3R-lithium titanium disulfide (R3̄m, rhombohedral) was studied in DFT (r2SCAN), where its number of electrons in occupied 3d states per Ti atom equals 2.7, its EF-referenced center of mass of the occupied Ti 3d partial DOS equals -3.17 eV, its number of electrons in occupied 3p states per S atom equals 4.9 and its EF-referenced center of mass of the occupied S 3p partial DOS equals -4.17 eV.

Within DFT (r2SCAN), Sr₂Cu₄GaSn₃ (P4̄m2, tetragonal) is found to have a number of electrons in occupied 5s states per Sn atom of 1.6, an EF-referenced center of mass of the occupied Sn 5s partial DOS of -7.46 eV, a number of electrons in occupied 5p states per Sn atom of 3.4 and an EF-referenced center of mass of the occupied Sn 5p partial DOS of -2.53 eV.

Ba₃Sr₂Al₅Sn (P6̄m2, hexagonal) was studied in DFT (r2SCAN), where its number of electrons in occupied 5p states per Ba atom equals 6.0, its EF-referenced center of mass of the occupied Ba 5p partial DOS equals -14.18 eV, its number of electrons in occupied 3p states per Al atom equals 2.6, its EF-referenced center of mass of the occupied Al 3p partial DOS equals -2.27 eV, its number of electrons in occupied 5s states per Sn atom equals 1.7 and its EF-referenced center of mass of the occupied Sn 5s partial DOS equals -6.38 eV.

Nb₂PdIn (Pmma, orthorhombic) was studied in DFT (r2SCAN), where its number of electrons in occupied 5p states per In atom equals 2.2 and its EF-referenced center of mass of the occupied In 5p partial DOS equals -3.35 eV.

TaFe₂Pt (I4̄m2, tetragonal) was studied in DFT (r2SCAN), where its number of electrons in occupied 5d states per Ta atom equals 4.1, its EF-referenced center of mass of the occupied Ta 5d partial DOS equals -3.11 eV, its number of electrons in occupied 3d states per Fe atom equals 6.7, its EF-referenced center of mass of the occupied Fe 3d partial DOS equals -2.63 eV, its number of electrons in occupied 5d states per Pt atom equals 8.9 and its EF-referenced center of mass of the occupied Pt 5d partial DOS equals -4.43 eV.

Zr₂TaTe₆ (C2/m, monoclinic) was studied in r²SCAN+rVV10, where its number of electrons in occupied 4d states per Zr atom equals 3.0, its EF-referenced center of mass of the occupied Zr 4d partial DOS equals -2.86 eV, its number of electrons in occupied 5d states per Ta atom equals 3.9, its EF-referenced center of mass of the occupied Ta 5d partial DOS equals -3.00 eV, its number of electrons in occupied 5s states per Te atom equals 1.8 and its EF-referenced center of mass of the occupied Te 5s partial DOS equals -11.39 eV.

LaPt₂SnSb (P4/nmm, tetragonal) was studied in DFT (r2SCAN), where its number of electrons in occupied 5d states per La atom equals 2.1, its EF-referenced center of mass of the occupied La 5d partial DOS equals -2.54 eV, its number of electrons in occupied 4f states per La atom equals 0.2, its EF-referenced center of mass of the occupied La 4f partial DOS equals -1.85 eV, its number of electrons in occupied 5d states per Pt atom equals 9.1 and its EF-referenced center of mass of the occupied Pt 5d partial DOS equals -3.68 eV.

Within DFT (r2SCAN), YbSiF₇ (P2₁, monoclinic) is found to have a number of electrons in occupied 2p states per F atom of 5.6 and a F 2p-band center vs. VBM (occupied states) of -3.10 eV.

C₁₈H₅₄B₂P₂Si₄ (P1̄, triclinic) was studied in r²SCAN+rVV10, where its number of electrons in occupied 1s states per H atom equals 0.8 and its H 1s-band center vs. VBM (occupied states) equals -4.59 eV.

Within DFT (r2SCAN), NpPt₅Si (P4/mmm, tetragonal) is found to have a number of electrons in occupied 6d states per Np atom of 2.8, an EF-referenced center of mass of the occupied Np 6d partial DOS of -4.22 eV, a number of electrons in occupied 5f states per Np atom of 3.9, an EF-referenced center of mass of the occupied Np 5f partial DOS of -1.70 eV, a number of electrons in occupied 5d states per Pt atom of 8.9 and an EF-referenced center of mass of the occupied Pt 5d partial DOS of -3.89 eV.

Within DFT (r2SCAN), La₁₂Cu₁₀O₃₁ (C2, monoclinic) is found to have a number of electrons in occupied 5d states per La atom of 1.2, an EF-referenced center of mass of the occupied La 5d partial DOS of -3.02 eV, a number of electrons in occupied 4f states per La atom of 0.2, an EF-referenced center of mass of the occupied La 4f partial DOS of -2.02 eV, a number of electrons in occupied 3d states per Cu atom of 9.1 and an EF-referenced center of mass of the occupied Cu 3d partial DOS of -3.34 eV.

Within DFT (r2SCAN), Rb2PaW3O12 (R-3m) is found to have a number of electrons in occupied 4p states per Rb atom of 6.0, an EF-referenced center of mass of the occupied Rb 4p partial DOS of -12.29 eV, a number of electrons in occupied 6d states per Pa atom of 1.5, an EF-referenced center of mass of the occupied Pa 6d partial DOS of -5.82 eV, a number of electrons in occupied 5f states per Pa atom of 1.5 and an EF-referenced center of mass of the occupied Pa 5f partial DOS of -4.27 eV.